- AlTa2C (space group P63/mmc), Mn diffusing interstitially: optB86b-vdW on r²SCAN geometries Mn magnetic moment at the saddle point 2.15 μ_B
- rhodium monosilicide (space group Pnma), Mn interstitial: PBEsol on r²SCAN geometries local magnetic moment on Mn 1.37 μ_B
- tungsten semicarbide (space group P-31m), vacancy-mediated migration of Mn, substitutional on the W site, paired with V_W: RPBE on r²SCAN geometries Mn magnetic moment at the saddle point 2.16 μ_B